DFT results

a parallel bilayer of CdI2-type ZnBr2 on ZrS2 midway between AbC AbC and AbC BcA stacking, sites lettered from the bottom, anions in capitals, strained to a common lattice | rev-vdW-DF2 (remark: not checked against measurements; sensitive to the choice of valence shells) | energy relative to AbC AbC stacking 17.36 meV per unit cell | interlayer spacing between the facing atomic planes 3.218 Å
AbC BcA-stacked parallel GeI2 bilayer, stacking written from the bottom layer up, anion sites capitalized | optB86b-vdW (remark: not checked against measurements; sensitive to the choice of valence shells) | energy relative to AbC AbC stacking 4.52 meV per unit cell | interlayer spacing between the facing atomic planes 3.408 Å
monolayer ZrSSe on monolayer ZrSe2, Se-Zr-S from the bottom, in AbC BcA stacking, atomic planes listed from the bottom, A/B/C for anions, layers strained to share one in-plane unit cell | optB86b-vdW (remark: not checked against measurements; sensitive to the choice of valence shells) | energy relative to AbC AbC stacking 36.78 meV per unit cell | interlayer spacing between the facing atomic planes 3.167 Å
a bilayer of SnSSe (Se-Sn-S from the bottom) on SnSSe (S-Sn-Se from the bottom) in AbC CaB stacking, sites lettered from the bottom, anions in capitals | rev-vdW-DF2 (remark: not checked against measurements; sensitive to the choice of valence shells) | energy relative to AbC AbC stacking 86.45 meV per unit cell | interlayer spacing between the facing atomic planes 3.757 Å
vertically stacked bilayer of SnSSe over ZrS2 (SnSSe ordered S-Sn-Se from below) at the midway point between AbC AbC and AbC BcA stacking, atomic planes listed from the bottom, A/B/C for anions, layers strained to share one in-plane unit cell | rev-vdW-DF2 (remark: not checked against measurements; sensitive to the choice of valence shells) | energy relative to AbC AbC stacking 25.07 meV per unit cell | interlayer spacing between the facing atomic planes 3.058 Å